Computed values

At the MS1 level, Co1 Mn1 [Pm-3m] (+4.5% uniaxial strain along [001], other dimensions held) shows a net magnetic moment μ of 2.05 μB per atom.
According to vdW-DF-cx, Co1 Nb1 Se2 [P-4m2] (+2.4% biaxial strain in the (001) plane) has a net magnetic moment μ of 0.10 μB per atom.
At the r2SCAN-L level, Co6 Pd1 Pt1 [P4/mmm] shows a net magnetic moment μ of 1.41 μB per atom.
According to PBEsol, Ni1 O2 Rb3 [P42/mnm] (+2.25% uniaxial strain along [110], other dimensions held) has a net magnetic moment μ of 0.17 μB per atom.